1. Bi4Ir6O19 [I23]: HSE06 calculated Eg (direct) 0.69 eV
2. Mn2PtAu6 [C2/m]: r²SCAN net magnetic moment μ 0.0 μB per atom
3. Co2FeGe [No. 123]: r²SCAN product of resistivity and electron mean free path along the least favourable axis 15.5 ×10⁻¹⁶ Ω m², degree of transport spin polarisation 92 %
4. Au5Rh [No. 8]: r²SCAN DOS at EF 0.44 per eV per atom